crystal  case  functional  remark  s-projected atomic spin population (PAW sphere) [electrons]  p component of the local spin magnetization in the PAW sphere [electrons]  atomic d spin population ρ_d within the PAW radius [electrons]
InGaZnO4 (amorphous, quench rate = 3 K/ps)  Zn atom (neighbours O at 2.03, 2.06, 2.10, 2.13 and 2.22 Å; H at 1.83 Å; nearest metal Ga at 2.86 Å; 1.83 Å from the defect) at interstitial H (charge 0; as H on metal; nearest metals Zn at 1.7 Å, Zn at 1.8 Å, Ga at 2.9 Å, Zn at 3.4 Å and Zn at 3.5 Å)  LAK on r²SCAN geometries  a learned potential made the glass; this form is never the stable one in HSE06  -0.008  -0.004  0.067